crystal	symmetry	case	method	remark	result
Cd3HgTe4	P-43m	-	DFT (LDA)	-	elastic Debye temperature θD 160.7 K
Sb2Se2Te	-	I substituting for Te in a sheet, under +1.5% of biaxial strain in its plane, 1 in 7	DFT-PBE	-	lattice constant a 4.209 angstrom; distance between the outermost atomic planes 7.086 angstrom; mean dopant–neighbour distance over the 3 closest atoms 3.270 angstrom; relative change in area per atom 0.000 %
Na4SeS5	Cm	-	HSE03	-	calculated band gap 1.78 eV
MgSn2PbO4	I4mm	-	DFT (LDA)	-	average volume per atom 17.0 Å³ per atom
In4AlP5	R3m	-	PET-OMat-S (machine-learned potential)	without LO-TO splitting	ω_max(Γ) 424 1/cm
SiGe2N4	I-42d	neutral interstitial nitrogen, 28-atom host supercell, chemical potentials taken from the elemental phases	r2SCAN+D3(BJ)	doubtful: it includes the strain energy of another functional's geometry	formation energy 4.34 eV
CuGaTe2 (copper gallium ditelluride)	R-3m	(11-20) slab, 8.1 Å thick film	DFT-r2SCAN	-	electronic density of states near the Fermi level (within about 0.2 eV) 0.418 states/eV per atom
Sn3Si5	P3m1	phosphorus-on-silicon substitution (site 5 of 5), x_P = 5%	DFT (LDA)	doubtful	electronic density of states near the Fermi level (within about 0.4 eV) 0.185 states/eV per atom